Calculated properties

formula, symmetry, method, average volume per atom [Å^3/atom]
Ag₂MgSiSe₃S, "Cm, monoclinic", r2SCAN, 24
Fe₆Ga₂Al, "C2/m, monoclinic", r2SCAN, 13